Relaxed structures from a DFT study of Mg on Hf's site next to N on O's site in HfO2 (Pca21); at a 3-fold site of O

They can include metastable forms, forms that only their symmetry keeps from distorting, and reference structures, such as a clean host or a free molecule. Many lattices were held, and may come from another functional. Learned potentials proposed many of the starting structures, and made any amorphous part.

A supercell with the defect (31 Hf, 1 Mg, 1 N and 63 O atoms, charge +2, net moment 1 μB), relaxed in r2SCAN:
96
Lattice="10.4922 0 0 0 5.0301 10.1176 5.2461 -10.0602 0" pbc="T T T"
Hf 5.436 -8.829 0.022
Hf 8.063 -6.186 0.015
Hf 13.284 -6.194 0.002
Hf 2.798 -1.184 0.028
Hf 10.674 -8.85 0.058
Hf 8.1 -1.054 0.056
O 6.645 -5.22 1.283
O 11.879 -5.224 1.259
O 4.029 -4.836 1.264
O 9.261 -4.822 1.298
O 1.41 -0.192 1.27
O 6.68 -0.16 1.28
O 4.043 0.168 1.266
O 9.282 0.215 1.271
O 6.02 -2.838 1.676
O 8.574 -7.206 1.831
O 11.199 -2.863 1.818
O 3.341 -2.198 1.795
O 8.573 -2.171 1.778
O 5.933 -7.901 1.862
O 11.192 -7.9 1.864
O 13.801 -7.17 1.851
Hf 10.301 -6.205 2.541
Hf 12.924 -3.862 2.52
Hf 5.09 -1.226 2.481
Hf 10.326 -1.182 2.536
Hf 2.441 1.169 2.534
Hf 5.068 -6.204 2.566
Hf 7.702 -3.86 2.552
Hf 7.711 1.193 2.561
O 6.473 -0.246 3.741
O 6.449 -5.229 3.82
O 11.713 -5.236 3.79
O 9.084 -4.866 3.813
O 3.826 -4.834 3.801
O 1.225 -0.219 3.798
O 3.845 0.152 3.764
O 9.083 0.186 3.788
O 12.397 -2.884 4.35
O 4.546 -2.196 4.316
O 9.75 -2.187 4.327
O 9.806 -7.219 4.383
O 14.965 -7.216 4.409
O 7.139 -2.879 4.359
O 7.108 2.131 4.406
O 1.925 2.155 4.366
Hf 5.359 1.029 4.912
Hf 13.205 -6.185 4.994
Hf 8.052 -6.215 5.072
Hf 5.398 -3.886 5.089
Hf 10.642 -3.852 5.051
Hf 2.789 -1.203 5.058
Hf 8.028 -1.161 5.065
Hf 10.657 1.144 5.054
O 11.829 -5.261 6.322
O 9.22 -4.759 6.337
O 11.93 -0.186 6.328
O 6.556 -0.115 6.273
O 9.345 0.115 6.283
O 4.031 0.221 6.313
O 6.665 -5.238 6.359
O 14.478 -5.037 6.356
O 5.914 -2.885 6.894
O 11.186 -2.881 6.87
O 3.348 -2.197 6.851
O 8.515 -2.092 6.927
O 11.13 2.181 6.888
O 3.477 2.832 6.869
O 8.004 2.684 7.06
Hf 12.929 -3.85 7.594
Hf 7.682 -3.804 7.594
Hf 10.36 -1.169 7.611
Hf 5.093 -1.139 7.585
Mg 7.873 0.644 7.564
Hf 2.445 1.178 7.58
Hf 15.663 -6.167 7.691
Hf 10.243 -6.03 7.666
N 6.862 2.648 7.779
O 11.756 -0.183 8.849
O 3.844 0.208 8.833
O 6.486 -5.193 8.875
O 11.723 -5.155 8.895
O 9.087 -4.82 8.868
O 14.362 -4.79 8.864
O 6.487 -0.198 8.873
O 9.173 0.158 8.906
O 7.145 2.296 9.073
O 7.18 -2.861 9.437
O 12.43 -2.843 9.401
O 9.803 -2.181 9.419
O 4.557 -2.124 9.429
O 1.899 2.2 9.366
O 4.568 2.852 9.384
O 9.772 2.892 9.421
Hf 5.373 1.099 10.109
Hf 10.648 1.158 10.107

A supercell with the defect (31 Hf, 1 Mg, 1 N and 63 O atoms, charge +2, net moment 1 μB), relaxed in HSE06:
96
Lattice="10.4922 0 0 0 5.0301 10.1176 5.2461 -10.0602 0" pbc="T T T"
Hf 5.439 -8.822 0.029
Hf 8.066 -6.191 0.022
Hf 13.286 -6.196 0.007
Hf 2.8 -1.188 0.037
Hf 10.677 -8.846 0.066
Hf 8.108 -1.058 0.061
O 6.658 -5.21 1.285
O 11.893 -5.213 1.262
O 4.043 -4.848 1.267
O 9.274 -4.833 1.303
O 1.426 -0.179 1.275
O 6.698 -0.149 1.279
O 4.06 0.155 1.27
O 9.298 0.2 1.271
O 6.029 -2.831 1.667
O 8.587 -7.219 1.818
O 13.814 -7.184 1.835
O 11.21 -2.851 1.804
O 3.351 -2.21 1.785
O 8.585 -2.182 1.765
O 5.944 -7.89 1.852
O 11.204 -7.888 1.85
Hf 10.301 -6.211 2.549
Hf 12.924 -3.858 2.526
Hf 5.092 -1.235 2.485
Hf 10.329 -1.186 2.542
Hf 2.442 1.173 2.542
Hf 5.067 -6.209 2.574
Hf 7.704 -3.858 2.555
Hf 7.713 1.196 2.566
O 6.462 -0.239 3.738
O 6.438 -5.221 3.823
O 11.705 -5.23 3.795
O 9.074 -4.878 3.817
O 3.813 -4.847 3.803
O 1.216 -0.208 3.801
O 3.838 0.142 3.77
O 9.073 0.175 3.79
O 7.131 -2.871 4.346
O 12.387 -2.873 4.336
O 4.538 -2.208 4.305
O 9.744 -2.199 4.314
O 7.162 -7.894 4.354
O 9.796 -7.233 4.369
O 14.952 -7.229 4.396
O 7.096 2.139 4.389
Hf 5.357 1.022 4.91
Hf 13.2 -6.187 4.997
Hf 8.054 -6.22 5.079
Hf 5.399 -3.884 5.094
Hf 10.642 -3.849 5.058
Hf 2.788 -1.209 5.065
Hf 8.03 -1.167 5.067
Hf 10.659 1.146 5.061
O 11.839 -5.248 6.325
O 9.23 -4.764 6.342
O 11.943 -0.174 6.331
O 6.562 -0.118 6.268
O 9.358 0.104 6.283
O 4.042 0.209 6.316
O 6.678 -5.226 6.362
O 14.49 -5.059 6.356
O 3.357 -2.211 6.837
O 5.924 -2.879 6.883
O 11.197 -2.868 6.856
O 8.524 -2.099 6.915
O 0.647 2.194 6.874
O 3.485 2.827 6.859
O 7.949 2.658 7.046
Hf 7.686 -3.797 7.6
Hf 12.928 -3.847 7.604
Hf 10.364 -1.172 7.618
Hf 5.096 -1.144 7.589
Mg 7.876 0.633 7.568
Hf 2.449 1.182 7.587
Hf 15.678 -6.162 7.7
Hf 10.239 -6.028 7.678
N 6.845 2.663 7.786
O 3.838 0.2 8.836
O 6.48 -5.18 8.881
O 11.712 -5.14 8.898
O 9.074 -4.832 8.872
O 14.356 -4.798 8.864
O 6.477 -0.192 8.876
O 11.75 -0.171 8.851
O 9.171 0.144 8.914
O 7.137 2.311 9.058
O 7.172 -2.848 9.426
O 12.422 -2.828 9.386
O 9.796 -2.196 9.405
O 4.55 -2.134 9.416
O 1.891 2.214 9.353
O 4.56 2.844 9.38
O 9.767 2.882 9.402
Hf 5.372 1.099 10.115
Hf 10.649 1.161 10.112

A supercell with the defect (31 Hf, 1 Mg, 1 N and 63 O atoms, charge +2, net moment 1 μB), relaxed in PBEsol:
96
Lattice="10.4922 0 0 0 5.0301 10.1176 5.2461 -10.0602 0" pbc="T T T"
Hf 5.438 -8.829 0.021
Hf 8.065 -6.187 0.016
Hf 13.284 -6.194 0
Hf 2.802 -1.184 0.026
Hf 10.676 -8.852 0.055
Hf 8.103 -1.05 0.054
O 6.643 -5.222 1.291
O 11.877 -5.227 1.264
O 4.027 -4.836 1.27
O 9.26 -4.821 1.304
O 1.408 -0.195 1.274
O 6.678 -0.163 1.285
O 4.042 0.17 1.272
O 9.281 0.217 1.275
O 6.023 -2.839 1.672
O 8.574 -7.205 1.83
O 13.802 -7.169 1.848
O 11.2 -2.865 1.817
O 3.344 -2.199 1.791
O 8.575 -2.171 1.775
O 5.933 -7.904 1.861
O 11.192 -7.902 1.861
Hf 10.299 -6.207 2.54
Hf 12.923 -3.864 2.519
Hf 5.09 -1.226 2.479
Hf 10.325 -1.182 2.533
Hf 2.44 1.167 2.531
Hf 5.067 -6.204 2.566
Hf 7.701 -3.861 2.551
Hf 7.709 1.193 2.56
O 6.476 -0.25 3.744
O 6.451 -5.232 3.827
O 11.714 -5.238 3.793
O 9.086 -4.867 3.817
O 3.828 -4.832 3.805
O 1.227 -0.222 3.801
O 3.845 0.151 3.767
O 9.084 0.186 3.791
O 12.398 -2.886 4.347
O 4.546 -2.194 4.313
O 9.749 -2.187 4.323
O 9.806 -7.219 4.382
O 14.965 -7.216 4.404
O 7.139 -2.882 4.359
O 7.107 2.127 4.403
O 1.926 2.152 4.363
Hf 5.359 1.025 4.912
Hf 13.205 -6.185 4.992
Hf 10.643 -3.854 5.048
Hf 10.659 1.142 5.049
Hf 8.053 -6.215 5.071
Hf 5.399 -3.887 5.089
Hf 2.791 -1.204 5.056
Hf 8.03 -1.161 5.062
O 11.83 -5.256 6.324
O 9.219 -4.755 6.34
O 11.929 -0.188 6.332
O 6.55 -0.123 6.274
O 9.349 0.115 6.284
O 4.028 0.223 6.317
O 6.666 -5.238 6.364
O 14.478 -5.039 6.361
O 3.35 -2.197 6.848
O 5.913 -2.888 6.895
O 11.187 -2.882 6.867
O 8.515 -2.087 6.927
O 11.13 2.181 6.883
O 3.475 2.835 6.868
O 7.987 2.695 7.046
Hf 12.928 -3.853 7.59
Hf 7.684 -3.803 7.593
Hf 10.362 -1.169 7.609
Hf 5.09 -1.139 7.584
Mg 7.87 0.643 7.566
Hf 2.441 1.179 7.577
Hf 15.668 -6.164 7.692
Hf 10.244 -6.032 7.663
N 6.85 2.662 7.772
O 3.842 0.209 8.836
O 6.491 -5.193 8.881
O 11.729 -5.158 8.901
O 9.091 -4.818 8.874
O 14.368 -4.786 8.867
O 6.485 -0.201 8.883
O 11.757 -0.183 8.853
O 9.176 0.158 8.914
O 7.139 2.298 9.057
O 7.181 -2.862 9.437
O 12.429 -2.844 9.396
O 9.802 -2.181 9.417
O 4.556 -2.122 9.428
O 1.895 2.201 9.363
O 4.566 2.851 9.383
O 9.769 2.891 9.417
Hf 5.37 1.097 10.11
Hf 10.65 1.157 10.107

A supercell with the defect (31 Hf, 1 Mg, 1 N and 63 O atoms, charge +2, net moment 1 μB), relaxed in RPBE:
96
Lattice="10.4922 0 0 0 5.0301 10.1176 5.2461 -10.0602 0" pbc="T T T"
Hf 10.673 -8.855 0.045
Hf 5.434 -8.836 0.012
Hf 8.061 -6.184 0.008
Hf 2.801 -1.183 0.015
Hf 8.093 -1.052 0.046
O 6.628 -5.233 1.28
O 11.86 -5.241 1.254
O 4.012 -4.819 1.26
O 9.242 -4.805 1.291
O 1.388 -0.212 1.261
O 6.657 -0.177 1.276
O 4.022 0.186 1.261
O 9.26 0.234 1.266
O 6.01 -2.849 1.686
O 11.182 -2.882 1.839
O 3.327 -2.18 1.81
O 8.558 -2.157 1.789
O 5.913 -7.922 1.88
O 11.169 -7.921 1.886
O 8.553 -7.184 1.856
O 13.781 -7.147 1.875
Hf 10.3 -6.201 2.531
Hf 7.699 -3.861 2.549
Hf 12.924 -3.866 2.512
Hf 5.088 -1.218 2.475
Hf 10.322 -1.178 2.525
Hf 2.438 1.163 2.521
Hf 5.069 -6.201 2.556
Hf 7.707 1.192 2.553
O 6.489 -0.259 3.743
O 6.465 -5.243 3.817
O 11.726 -5.246 3.78
O 9.098 -4.851 3.808
O 3.844 -4.816 3.797
O 1.24 -0.236 3.791
O 3.857 0.167 3.756
O 9.097 0.201 3.782
O 4.562 -2.178 4.333
O 9.762 -2.169 4.344
O 9.833 -7.191 4.415
O 14.988 -7.195 4.426
O 7.154 -2.895 4.382
O 12.415 -2.901 4.371
O 1.945 2.134 4.384
O 7.13 2.113 4.424
Hf 5.365 1.039 4.913
Hf 13.211 -6.186 4.983
Hf 10.643 -3.854 5.041
Hf 2.793 -1.198 5.049
Hf 10.658 1.141 5.041
Hf 8.052 -6.214 5.063
Hf 5.398 -3.889 5.085
Hf 8.027 -1.154 5.06
O 11.82 -5.275 6.313
O 9.206 -4.747 6.33
O 11.915 -0.203 6.323
O 6.543 -0.117 6.276
O 9.333 0.132 6.277
O 4.022 0.242 6.311
O 6.651 -5.256 6.354
O 14.462 -5.018 6.354
O 5.894 -2.903 6.915
O 11.166 -2.9 6.891
O 3.334 -2.175 6.87
O 11.115 2.162 6.904
O 3.467 2.84 6.882
O 8.493 -2.067 6.953
O 8.03 2.702 7.056
Hf 10.249 -6.036 7.647
Hf 12.929 -3.853 7.581
Hf 7.68 -3.808 7.587
Hf 10.357 -1.165 7.601
Hf 5.091 -1.136 7.579
Mg 7.866 0.642 7.557
Hf 2.438 1.176 7.569
Hf 15.652 -6.172 7.678
N 6.868 2.63 7.759
O 11.765 -0.199 8.844
O 3.852 0.22 8.827
O 6.498 -5.213 8.866
O 11.738 -5.173 8.889
O 9.105 -4.805 8.861
O 14.373 -4.777 8.857
O 6.498 -0.211 8.871
O 9.177 0.179 8.9
O 7.149 2.277 9.064
O 12.444 -2.864 9.422
O 9.817 -2.158 9.442
O 1.909 2.181 9.384
O 4.579 2.863 9.393
O 9.776 2.903 9.436
O 7.198 -2.884 9.46
O 4.571 -2.107 9.451
Hf 13.282 -1.163 10.113
Hf 5.373 1.098 10.101
Hf 10.648 1.156 10.101
